First-principles data

gas-phase reaction In(OMe)3 + HF → InF(OMe)2 + MeOH by ωB97M-V//PBE0-D3(BJ) (remark: not checked against measurements) -> ΔG_r at 700 K and 1 bar -60 kJ/mol